DFT results

At the a collision-limit estimate on ωB97M(2)//PBE0-D3(BJ) level, the gas-phase reaction Sr(hfac)2 → Sr(hfac) + hfac (hfac: hexafluoroacetylacetonato) (remark: not checked against measurements) shows an upper-bound log10 k(p→∞) at 200 °C, with k in s⁻¹ of -38.1, an upper-bound log10 k(p→∞) at 300 °C, with k in s⁻¹ of -27.7 and an upper-bound log10 k(p→∞) at 400 °C, with k in s⁻¹ of -20.4. According to r²SCAN+rVV10, a 3-atom Ta cluster on Si(111), with one CH3 on each top Si atom (lowest heaped or upright form) (remark: may include a change of the surface itself) has a smallest Ta-Ta separation within the cluster of 2.48 Å, a nearest-neighbor distance to a surface H atom of 1.92 Å, a cluster charge by Bader (QTAIM) partitioning of 1.20 e, a sum of the Hirshfeld spin moments of the cluster atoms of 1.0 μB and a cluster adhesion energy referenced to the unrelaxed gas-phase cluster in its supported shape (positive means bound) of 1.79 eV. According to CCSD(T)//ωB97X-D3(BJ), the gas-phase ion-pair formation e⁻ + Sn(SH) → Sn⁺ + SH⁻ + e⁻ (remark: not checked against measurements) has a 0 K thermochemical limit for the reaction of 7.82 eV. According to ωB97M-V//ωB97X-D3(BJ), e + SiH2Br2 → Br + SiH2Br+ + 2e (dissociative ionization, gas phase) (remark: not checked against measurements) has a 0 K thermochemical limit for the reaction of 11.60 eV. According to PBEsol on rescaled r²SCAN geometries, an unsupported (100) film with a thickness of 0.66 nm, made of CoSi [P2_13, cubic] (12-atomic-layer slab, both sides Co/Si-terminated and cleaved 0.87 Å above the next Co/Si plane, top side covered by an ordered N overlayer (5.2 atoms nm⁻²), at 300 K, current parallel to the less conductive in-plane <100> axis) (remark: not checked against measurements; functionals differ widely on its moments) has a G_ball/W of 2.38 G₀/nm, a ballistic conductance per unit area of 0.280 ×10¹⁵ S/m², a ballistic conductance per unit area relative to bulk of 3.70, a bulk-normalized conductivity (CRTA, same τ as bulk) of 2.33, a majority-spin fraction of the ballistic conductance of 52 % and a ballistic conductance ratio G/G_clean (same crystallographic direction) of 0.692. At the r²SCAN with semicore states level, an O atom (bonded to 2 In, 1 Ga and 1 Zn at 1.86 to 2.40 Å) in glassy InGaZnO4 (quenched structure 5, no defects) (remark: such values missed their lab check; a learned potential made the glass; the sign means little, as η is near 1) shows a ¹⁷O C_Q of -1.87 MHz. At the LAK on r²SCAN geometries level, a Ga atom (bonded to 5 O; 3.89 Å from the defect) at an O vacancy (charge +2; the missing O was bonded to 4 In; nearest metals In at 2.1 Å, In at 2.2 Å, In at 2.6 Å, In at 2.9 Å and In at 3.5 Å) in amorphous indium gallium zinc oxide with an atomic ratio of In:Ga:Zn = 2:1:1 (remark: such values missed their lab check; a learned potential made the glass) shows a ⁷¹Ga quadrupolar coupling constant C_Q of 2.9 MHz. At the scalar-relativistic LDA level, an isolated neutral F–Te atom pair (collision treated classically, repulsive wall only, lowest state found, as a function of relative translational energy) (remark: not checked against measurements) shows a momentum-transfer cross section at 100 eV of 3.20 Å², a momentum-transfer cross section at 300 eV of 1.96 Å², a momentum-transfer cross section at 1000 eV of 0.961 Å² and a momentum-transfer cross section at 3000 eV of 0.448 Å². According to harmonic transition-state theory on optB88-vdW//rev-vdW-DF2, the reaction CH3* → CH2* + H* on W(110) (remark: the same calculation in rev-vdW-DF2 missed its lab check on barriers) has a log10(k_1/s⁻¹), forward step, T = 200 °C of 8.2, a log10(k_1/s⁻¹), forward step, T = 300 °C of 9.1, a log10(k_1/s⁻¹), forward step, T = 400 °C of 9.7 and a log10 of the reverse rate coefficient in s⁻¹ per surface site at 300 °C, for unit coverages of the reacting species of 4.6. At the HSE06 on r²SCAN geometries level, 3C-SiC (F-43m) containing 3.0×10²¹ cm⁻³ of substitutional B_Si (6.25% of the Si sublattice) (periodic charge-neutral doping, pristine r2SCAN lattice constants, SOC not included) (remark: this method missed its lab check) shows a calculated E_g(charged) − E_g(neutral) for the undoped host with as many holes in jellium of -0.011 eV, an optical effective mass of the undoped host with the same number of holes in a jellium background of 0.692 m₀ and an unscreened plasmon energy of the undoped host at matched hole density in a homogeneous neutralizing background of 2.46 eV. At the transition-state theory on HSE06-D3(BJ)//r²SCAN+rVV10 level, the reaction MoOCl3* + H2 → MoHCl3(OH)* (with further changes of bonds) on amorphous HfO2 with 6.7 OH per nm², carrying the product of MoOCl4 → MoOCl3* + Cl* (1.19 nm² cell, gas at 10 Pa) (remark: not checked against measurements; one patch of a glass that a learned potential made; other bonds change too; the precursor's own reaction is doubtful; the reference surface relaxed to a lower form; with estimated vibrations) shows a log10 of the forward rate constant from the adsorbed state (s⁻¹) at 250 °C of -9.0. According to rev-vdW-DF2 on r²SCAN+rVV10 geometries, one NO molecule in organosilicate glass (SiCOH) with CH3/Si = 1/3 (Si30C10O55H30 model) (one cell, at the bottleneck, ring composition Si12O12, d(center–nearest atom, pristine glass) = 1.24 Å, contact d_min = 2.21 Å (O···H)) (remark: not checked against measurements; the glass is a bond-switching model; the search can miss sites where the gas takes an electron or reacts; the top is approximate, as no saddle converged) has a permeation barrier (highest point on the lowest-barrier path through the glass, relative to the free gas) of 0.45 eV and a percolation barrier for diffusion through the glass, measured from the deepest site of 0.71 eV.